the aqueous cleavage of the Ge-O bond of Ge(OH)3-OSiH3 (a cluster model of SiGe's oxide) by acid hydrolysis with H3O⁺ (6 further explicit waters, etchant at 1 mol/L, associative path) was studied in PBE0-D3(BJ)/SMD//B3LYP-D4 (remark: this method missed its lab check; probably too high, as the hydronium must stay beside the bond), where its Gibbs energy of the reactant complex relative to the separated reactants (25 °C) equals 14.8 kJ/mol, its Gibbs energy of the first transition state relative to the separated reactants (Ge-O forms, 25 °C) equals 38.5 kJ/mol, its Gibbs energy of the first intermediate relative to the separated reactants (adduct, 25 °C) equals 40.1 kJ/mol, its Gibbs energy of the second intermediate relative to the separated reactants (adduct, 25 °C) equals 45.1 kJ/mol, its Gibbs energy of the third transition state relative to the separated reactants (Ge-O breaks and 2 H transfers, 25 °C) equals 48.7 kJ/mol and its Gibbs energy of the product complex relative to the separated reactants (25 °C) equals 19.7 kJ/mol.